Simulation summary

Within LDA on PBEsol geometries, disorder due to antisite defects in trigonal Al3Ni2 in P-3m1 (long-range order parameter 0.90, where 1 is ordered and 0 random) is found to have a DOS at EF of 0.31 states/(eV atom) and an excess energy per atom over the defect-free crystal of 0.076 eV per atom.
Within PBEsol, titanium atoms randomly occupying silicon lattice sites in orthorhombic TiSi2 in Cmcm (6.1 per 100 lattice sites, or 9% of the Si sites) is found to have a DOS at EF of 0.40 states/(eV atom).
Within LDA on PBEsol geometries, randomly distributed O interstitials in cubic AlNi in Pm-3m (11.8 per 100 lattice sites) is found to have a DOS at EF of 0.37 states/(eV atom).
Within r2SCAN, a suspended (110)-oriented film, 0.76 nm in thickness, of cubic Cu in Fm-3m (6 atomic layers, with 5.5 N atoms/nm² adsorbed in an ordered layer on the top face) (remark: the adsorbed layer is unstable against desorbing as molecules) is found to have a DOS at EF per conductor atom of 0.203 states/(eV atom).